Computed values

r²SCAN predicts that Mn2B (I4/mcm, No. 140) has a calculated density of 7.811 g cm⁻³, a mean nearest-neighbor separation of 2.110 Å, a cell parameter a of 5.022 Å, a c lattice constant of 4.070 Å and an average of the 15 shortest interatomic distances from the Mn site of 2.446 Å. In the lab, it shows a density of 7.2 g/cm³ (CuAl2 type, directly measured, not X-ray, direct density measurement) and a = 5.149, c = 4.209 Å (tetragonal).
LAK gives TiSi2O6 (P-31m) a ΔH_f of -3.00 eV atom⁻¹.
AM05 predicts that ZrRhAl2 (Cmcm, No. 63) has an electronic density of states near the Fermi level (within about 0.2 eV) of 0.607 states/eV per atom.
r²SCAN predicts that V2Pd5Rh (I4/mmm) (remark: doubtful) has a magnetic moment of 0.22 Bohr magnetons per atom.
r²SCAN predicts that CsZnCdBO3Cl2 (R3, No. 146) has a ΔH_f of -1.97 eV atom⁻¹.
PBEsol gives AlTaPt2 (Pmm2, No. 25) an electronic density of states near the Fermi level (within about 0.2 eV) of 0.453 states/eV per atom, a mean Fermi speed of 4.638 10⁵ m/s, a free-carrier plasma energy averaged over all directions of 4.473 eV and a direction-averaged ρλ of 13.59 10⁻¹⁶ Ω m².
HSE03 gives IrCo2Al2Ga (I4/mmm) a calculated electronic band gap of 0.00 eV.
HSE12s gives InPdCu2Sn8 (I4/mmm) an average volume per atom of 24.5 Å3/atom.
PBEsol predicts that Sr2GaBiO6 (C2/m, No. 12) has a ΔH_f of -2.05 eV atom⁻¹.
HSE06 predicts that Cu2GaAlS4 (I-42m, No. 121) has a calculated smallest direct gap of 2.196 eV.
PBEsol predicts that WMoPt2 (P4/mmm) has a ΔH_f of -0.25 eV atom⁻¹.
optB88-vdW gives SrCaO2 (I4_1/amd, No. 141) a VRH shear modulus G of 69.52 GPa, a polycrystalline Young's modulus (Hill) of 170.1 GPa, an elastic stiffness constant C11 of 201.8 GPa, an elastic stiffness constant C12 of 49.68 GPa and an elastic stiffness constant C13 of 52.33 GPa.
PBEsol predicts that Ca2LaSc (P4mm, No. 99) (remark: doubtful) has a mean Fermi speed of 1.554 10⁵ m/s.
r2SCAN+SOC predicts that TaNbMo8 (Cmmm, No. 65) (ε_biax = +1% in the (001) plane) has an energy relative to the unstrained structure of 3.505 meV/atom and a mean in-plane stress (negative in compression) of 3.602 GPa.
r2SCANh predicts that Pb2Sn2HgSe5 (Cm) has an average volume per atom of 28.5 Å3/atom.
r²SCAN predicts that half-Heusler MgCuSb has a ΔH_f of -0.34 eV atom⁻¹.